Formula	Method	Remark	BDE at 0 K [eV]
gas-phase dissociation Ta(NtBu)(NEtMe) → Ta(NtBu) + NEtMe	B2GP-PLYP-D3(BJ)//ωB97X-D3(BJ)	not checked against measurements	3.86
ReO$_{2}$H → Re(O)H + O (gas phase)	CCSD(T)//ωB97X-D3(BJ)	not checked against measurements; a ground state's spin is unsure	6.77